Simulation summary

compound & space group & system & functional & remark & formation energy [eV/atom] \\
\hline
HgZnAs$_{2}$P$_{2}$ & C2 & C2 order with 83% unlike pairs & GGA-PBEsol & - & 0.0 \\
Zn$_{4}$AgCu$_{3}$Hf$_{4}$Mg$_{4}$ & P$\bar{4}$3m & - & HSE & doubtful: it includes the strain energy of another functional's geometry & -0.1 \\
In4Al3P2As5 & R3m & - & MS1 & doubtful: it includes the strain energy of another functional's geometry & -0.4 \\
Zn$_{6}$HgSe$_{7}$ & R3m & - & HSE & - & -0.8 \\
Sn$_{3}$Pb$_{4}$S$_{7}$ & Imm2 & - & GGA-PBEsol & - & -0.5 \\
WSi$_{4}$C$_{5}$ & R3m & - & MACE-MPA-0 (machine-learned potential) & - & -0.1 \\
In6GaP2Sb5 & R3m & - & GGA-PBEsol & - & -0.1 \\
Nb$_{2}$WV$_{2}$ & R$\bar{3}$m & - & HSE & - & 0.0 \\
Ga$_{4}$Rh$_{4}$La$_{3}$ & Immm & - & GGA-PBEsol & - & -0.8 \\
Ag$_{3}$Sr & P6$_{3}$/mmc & - & MACE-MPA-0 (machine-learned potential) & - & -0.2 \\
Pb$_{2}$TeS & P4/mmm & - & GGA-PBEsol & - & -0.4 \\
VSn$_{3}$S$_{2}$Se$_{6}$ & P3m1 & - & r2SCAN+rVV10 & doubtful: it includes the strain energy of another functional's geometry & -0.5 \\
BaCu3Si & P4/nmm & - & GGA-PBEsol & - & -0.1 \\
Pt$_{4}$GeS$_{5}$ & R$\bar{3}$m & - & PET-OMat-S (machine-learned potential) & - & 0.0 \\
ReRbCsO$_{4}$ & I$\bar{4}$ & - & GGA-PBEsol & - & -1.7 \\
W3VS6Se2 & P3m1 & - & LDA & doubtful: it includes the strain energy of another functional's geometry & -0.9 \\
Cu$_{2}$NaKRb$_{2}$As$_{2}$ & Pm & - & GGA-PBEsol & - & -0.3 \\
LuYAsSb & R3m & - & r2SCAN+D3(BJ) & - & -1.5 \\
Sn$_{2}$SSe & P4/mmm & - & rSCAN & - & -0.4 \\
Rh2RuAl4 & R3m & - & r2SCAN+rVV10 & - & -0.4 \\
Ru$_{2}$SrGe$_{2}$ & I4/mmm & - & HSE & doubtful: it includes the strain energy of another functional's geometry & -0.6 \\
ZnCd$_{2}$Pb$_{2}$Se$_{5}$ & Cm & - & MACE-MPA-0 (machine-learned potential) & - & -0.5 \\
Nb$_{3}$TiS$_{6}$Se$_{2}$ & R$\bar{3}$m & - & HSE & doubtful: it includes the strain energy of another functional's geometry & -1.1 \\
Au7Ag2 & P-31m & - & LDA & doubtful: it includes the strain energy of another functional's geometry & 0.0 \\